Computed values

amorphous HfO2 slab, bare before 5.0 HBr per nm² were added, recoil ejection of H2O from the surface, outward momentum normal to the surface imparted to the entire H2O moiety, attached via 1 O–Hf bond with its O lying 3.60 Å beneath the topmost atom, 1.19 nm² simulation cell, 0 K by r²SCAN molecular dynamics (remark: not checked against measurements; may be off, as the trajectory didn't conserve energy well; it probably has to squeeze past another atom; a learned potential made the glass; the threshold for a recoil of one of its atoms alone could be quite different) → minimum recoil kinetic energy needed to escape the surface 4.00 eV, ratio of threshold recoil energy to frozen-atom removal energy 2.56
I-modified Cu(111) (4.6 I nm⁻² added to the bare surface), recoil ejection of I from the surface, topmost I, bonded to 3 Cu atoms of the slab, initial velocity along the outward normal, 0.66 nm² supercell, T = 0 K by r²SCAN molecular dynamics (remark: this method missed its lab check on differences between elements' cohesive energies) → minimum recoil kinetic energy needed to escape the surface 3.07 eV, ratio of threshold recoil energy to frozen-atom removal energy 1.08
α-cristobalite SiO2(101) with 4.9 F per nm², then modified (added HF: 0.6 per nm²), recoil ejection of H from the surface, kick along the outward normal to the H atom, which has 1 H-O bond to the surface and is outermost, 1.63 nm² cell at 0 K by r²SCAN molecular dynamics (remark: not checked against measurements) → minimum recoil kinetic energy needed to escape the surface 6.41 eV, ratio of threshold recoil energy to frozen-atom removal energy 1.15
initially bare Ge(100), with buckled dimers (p(2×2)), then modified (added HCl: 3.1 per nm²), recoil ejection of H from the surface, kick along the outward normal to the H atom, which has 1 H-Ge bond to the surface and lies 0.52 Å below the highest atom, 1.28 nm² cell at 0 K by r²SCAN molecular dynamics (remark: this method missed its lab check on differences between elements' cohesive energies) → minimum recoil kinetic energy needed to escape the surface 3.24 eV, ratio of threshold recoil energy to frozen-atom removal energy 1.02